Simulation summary

Ag2CdSe3SiTe (space group No. 8) by DFT (r2SCAN) (remark: signs depend on the cell's orientation) → second harmonic generation (SHG) coefficient d31 49.9 pm/V, second harmonic generation (SHG) coefficient d11 34.1 pm/V, second harmonic generation (SHG) coefficient d13 27.7 pm/V, second harmonic generation (SHG) coefficient d33 14.6 pm/V, second harmonic generation (SHG) coefficient d32 -12.1 pm/V, second harmonic generation (SHG) coefficient d12 6.45 pm/V
GeNb2O6 (space group No. 146) by DFT (r2SCAN) (remark: signs depend on the cell's orientation) → second harmonic generation (SHG) coefficient d22 -4.16 pm/V, second harmonic generation (SHG) coefficient d31 2.80 pm/V, second harmonic generation (SHG) coefficient d33 -2.16 pm/V, second harmonic generation (SHG) coefficient d11 0.02 pm/V
F7PSn (space group No. 1) by DFT (r2SCAN) (remark: signs depend on the cell's orientation) → second harmonic generation (SHG) coefficient d11 0.34 pm/V, second harmonic generation (SHG) coefficient d33 0.21 pm/V, second harmonic generation (SHG) coefficient d32 -0.16 pm/V, second harmonic generation (SHG) coefficient d22 -0.13 pm/V, second harmonic generation (SHG) coefficient d13 -0.13 pm/V, second harmonic generation (SHG) coefficient d16 0.11 pm/V
Er3CuSnS7 (space group P63) by DFT (r2SCAN) (remark: signs depend on the cell's orientation) → second harmonic generation (SHG) coefficient d33 -4.28 pm/V, second harmonic generation (SHG) coefficient d31 -3.94 pm/V